Computed values

With r²SCAN+D3(BJ), we obtain for the (100) face of orthorhombic ZnVO₃ [Pnma, #62] (film 7.7 angstroms in thickness) a surface energy of 1.24 J/m2. With r²SCAN+D3(BJ), we obtain for Br_I (site 2 of 3) in orthorhombic ZrI₂Cl [Amm2, #38] (1-in-16 replacement) a substitution energy of -0.52 eV. With DFT (PBEsol), we obtain for tetragonal La₂AgCu₃Al₄ [P4̄m2, #115] a density of states within about 0.4 eV of the Fermi level of 0.649 states/eV per atom. With hybrid DFT (HSE06), we obtain for the (110) surface of Fe2IrAl3 [P4/mmm] (8.2 Å film) a magnetic moment of 0.88 μB/atom.